crystal	space group	system	theory	remark	result
RhSbSe4	C2/m	freestanding sheet, thickness of 2 layers	HISS+SOC	-	ionization potential 6.42 eV
Pt3RhSr2Si4	P-4m2	lanthanum dopant on a strontium site, 1-in-8 replacement	DFT-HSE06	-	substitution energy -1.36 eV
HfSc2Ba3O9	P-3m1	neutral barium vacancy (site 1 of 2), periodic cell with 30 atoms	SCAN	-	density of states within about 0.4 eV of the Fermi level 0.942 states/eV per atom
MgNb2S4	Pnnm	-	HISS	-	calculated smallest direct gap 1.507 eV
In5Se8	I-4m2	neutral Se vacancy (3-fold site), 26-atom cell, Se-rich	r²SCAN+SOC	doubtful: it includes the strain energy of another functional's geometry	formation energy -0.43 eV
Ti2WC2Si	P3m1	manganese dopant on a titanium site (site 3 of 4), 1-in-16 replacement	r²SCAN+rVV10	doubtful: the cells may differ in a second way, such as a distortion that only some of them made, so their differences needn't come from the stated change	density of states within about 0.4 eV of the Fermi level 0.384 states/eV per atom
GaAlSbAs	P1	-	DFT-PBEsol	-	median energy of the optical transitions 3.466 eV
SrYCuSe3	Cmcm	-	r²SCAN+D3(BJ)	-	calculated widest gap near the Fermi level 1.341 eV; calculated gap between filled and empty levels 1.341 eV
ZrLa2O5	Cmcm	neutral interstitial lithium, 32 atoms per supercell, pure elements as reference	DFT-HSE06	doubtful: it includes the strain energy of another functional's geometry	formation energy 0.56 eV
Ga2Y6Se9S3	P1	-	DFT-r2SCAN	-	formation energy -1.87 eV per atom
ZnLiNaSe2	C2/m	-	AM05	-	mean electron effective mass 0.19 electron masses
NbW2Al	Immm	-	PET-OMAD-S (machine-learned potential)	doubtful: it relaxed to a cell whose proportions differ from the given one's by over 8%	volume 15.9 Å³ per atom
Ba3Hf2O7	I4/mmm	Lu substituting for Hf, 1 in 4	DFT-r2SCAN	doubtful	net spin moment of the cell 0.986 μB
AlCo2Zr	Fm-3m	-	r²SCAN+rVV10	-	density of states within about 0.4 eV of the Fermi level 0.416 states/eV per atom; spin polarisation near the Fermi level 62.93 %; largest spin moment on one atom 0.791 μB
RhLaSb2	C2/m	neutral lanthanum vacancy, periodic cell with 32 atoms	TM	-	density of states within about 0.4 eV of the Fermi level 0.687 states/eV per atom
ZnCu3Ni4(100) surface	I4/mmm	5.9 Å thick film	DFT-r2SCAN	doubtful	density of states within about 0.2 eV of the Fermi level 1.413 states/eV per atom
Al2CuRu3(11-20) surface	P-3m1	6.3 Å thick film	DFT-r2SCAN	-	surface energy 2.36 J/m²
Ni2PdCo(11-20) surface	P-6m2	6.4 Å thick film	DFT-HSE06	doubtful: the run may have ended in a false, metastable or unconverged electronic or spin state	net magnetic moment 1.01 μB per atom
CoMoGe	-	slab model of the (001) surface, ~14 Å thick, indexed on the ordered crystal's axes	DFT-HSE06	-	density of states within about 0.2 eV of the Fermi level 0.558 states/eV per atom
CoKCl3(10-10) surface	P63/mmc	5.9 Å thick film	SCAN+rVV10	-	electron affinity 3.80 eV
Ir7Al	Fm-3m	Zn substituting for Al, 1 in 4	PBEsol+SOC	doubtful	density of states within about 0.4 eV of the Fermi level 0.832 states/eV per atom
Ba4SiGe	R-3m	neutral Ba vacancy (next to 1 Ge and 3 Si), 24-atom cell, from the pure elements	DFT-r2SCAN	-	formation energy 2.08 eV
MgYAuCu	F-43m	-	DFT-PBEsol	without LO-TO splitting	highest zone-center phonon frequency 226 cm⁻¹
Pt2Co(10-10) surface	P-62m	12.6 Å thick film	DFT-r2SCAN	-	surface energy 1.78 J/m²